Calculated properties

Ba3HfZr2O9 (P-3m1) by r2SCAN + spin-orbit coupling -> valence spin splitting 0.00 meV, valence spin splitting coefficient α 0.00 eV Å, conduction split off energy 0.13 eV, conduction spin splitting 0.00 meV, conduction spin splitting coefficient α 0.00 eV Å
C4H4CdN10 (Pbcn) by r2SCAN + spin-orbit coupling -> valence spin splitting 0.00 meV, valence spin splitting coefficient α 0.00 eV Å, conduction spin splitting 0.00 meV, conduction spin splitting coefficient α 0.00 eV Å
Na2OsO4 (P-62m) by r2SCAN + spin-orbit coupling -> valence spin splitting 47 meV, conduction spin splitting 35 meV, conduction spin splitting coefficient α 0.10 eV Å
LaC2AtO6 (C2/c) by r2SCAN + spin-orbit coupling -> valence spin splitting 0.00 meV, valence spin splitting coefficient α 0.00 eV Å, conduction spin splitting 0.00 meV, conduction spin splitting coefficient α 0.00 eV Å
C16H15Cl2NO2S (P-1) by r2SCAN + spin-orbit coupling -> valence spin splitting 0.00 meV, valence spin splitting coefficient α 0.00 eV Å, conduction spin splitting 0.00 meV, conduction spin splitting coefficient α 0.00 eV Å
Na3LaS3 (R-3) by r2SCAN + spin-orbit coupling -> valence spin splitting 0.00 meV, valence spin splitting coefficient α 0.00 eV Å, conduction spin splitting 0.00 meV, conduction spin splitting coefficient α 0.00 eV Å
ammonium tribromostannate(II) (R3) by r2SCAN + spin-orbit coupling -> valence spin splitting 0.00 meV, valence spin splitting coefficient α 0.26 eV Å, conduction spin splitting 320 meV
C24H34N2O10 (P-1) by r2SCAN + spin-orbit coupling -> valence spin splitting 0.00 meV, valence spin splitting coefficient α 0.00 eV Å, conduction spin splitting 0.00 meV, conduction spin splitting coefficient α 0.00 eV Å
C6H19N4O7P (P21) by r2SCAN + spin-orbit coupling -> valence spin splitting 0.00 meV, conduction spin splitting 0.00 meV
Cs2HfBr4F2 (I4/mmm) by r2SCAN + spin-orbit coupling -> valence spin splitting 0.00 meV, valence spin splitting coefficient α 0.00 eV Å, conduction spin splitting 0.00 meV, conduction spin splitting coefficient α 0.00 eV Å
RbZn4(BO3)3 (P2/c) by r2SCAN + spin-orbit coupling -> valence spin splitting 0.00 meV, valence spin splitting coefficient α 0.00 eV Å, conduction spin splitting 0.00 meV, conduction spin splitting coefficient α 0.00 eV Å
K2PbI4 (Cmmm) by r2SCAN + spin-orbit coupling -> valence spin splitting 0.00 meV, valence spin splitting coefficient α 0.00 eV Å, conduction spin splitting 0.00 meV, conduction spin splitting coefficient α 0.00 eV Å